Simulation summary

crystal	system	theory	remark	formation energy in charge state +1 [eV]	formation energy in charge state -1 [eV]
substitutional fluorine impurity (F_O) in amorphous InGaZnO4 prepared by melt quenching at 3 K/ps	for E_F at the conduction band minimum and ½F2 and ½O2 reservoirs, at the oxygen site formerly bound to gallium at 1.84 and 1.86 Å and indium at 2.20 Å	HISS	a learned potential made the glass; not checked against measurements; one site in one model	0.49	1.16